Calculated properties

Compound, Space group, Method, Theoretical energy band gap [eV], measured
triclinic Li4MnNbO12W2, P1, DFT-r2SCAN, 0.64, -
orthorhombic lithium indium sulfide, -, DD-r²SCANH with spin-orbit coupling, 4.05, band gap 3.6 eV